Calculated properties

- aqueous-phase [GaCl(OH)(H2O)4]+, octahedral, singlet: B3LYP-D4/C-PCM with 12 explicit outer waters mean bond length from Ga to Cl 2.327 Å, mean bond length from Ga to hydroxide 1.928 Å, mean bond length from Ga to water 2.055 Å, number of hydrogen bonds donated to the outer waters 8, number of hydrogen bonds accepted from the outer waters 4